crystal & space group & case & method & remark & result \\
\hline
(100) Cs₂AuMnBr₆ surface & I4/mmm & 15.4 Å thick film & r2SCAN+rVV10 & - & largest spin moment on one atom 3.976 μB \\
Zr3Co2Zn & P4/mmm & neutral N interstitial, 24-atom cell & DFT (PBEsol) & - & density of states within about 0.4 eV of the Fermi level 0.868 states/eV per atom \\
Y₃NiIn₂Ga₃ & P6̄2m & - & BEEF-vdW & - & density of states within about 0.2 eV of the Fermi level 0.439 states/eV per atom \\
1T-TiS₂ & - & - & rev-vdW-DF2 & - & density of states within about 0.2 eV of the Fermi level 0.177 states/eV per atom; mean Fermi velocity 2.944 10⁵ m/s \\
(100) Hf₂MoZn₂ surface & Cmmm & 5.4 Å thick film & hybrid DFT (HSE06) & doubtful: it includes the strain energy of another functional's geometry & surface energy 1.78 J/m2 \\
ScInGaN₃ & C2 & neutral indium monovacancy (V_In) (site 1 of 2), vs. pure elements, 36 atoms/cell & r2SCAN+D3(BJ)-ATM & - & defect formation energy 5.19 eV \\
Zr5Co2Ga & I4/mcm & - & MS-PBEl & - & density of states within about 0.4 eV of the Fermi level 1.121 states/eV per atom \\
(100) CaCu₂Al₂ surface & I4/mmm & 6.2 Å thick film & DFT-LDA & doubtful: it includes the strain energy of another functional's geometry & surface energy 1.43 J/m2 \\
(112̄0) SrAuAg surface & P6̄m2 & 4.7 Å thick film & hybrid DFT (HSE06) & - & work function 3.78 eV \\
Ti₃Fe₈Al & P3m1 & manganese incorporated on the titanium sublattice (Mn_Ti) (next to 1 Al, 12 Fe and 3 Ti), 1 out of 9 & PET-OMat-S (machine-learned potential) & - & substitution energy 1.19 eV \\
FePdNi4 & C2/m & - & DFT (r2SCAN) & - & volume 11.5 Å³/atom \\
(112̄0) CsZnAs surface & P6̄m2 & 4.2 Å thick film & vdW-DF3-opt1 & doubtful: it includes the strain energy of another functional's geometry & surface energy 0.40 J/m2 \\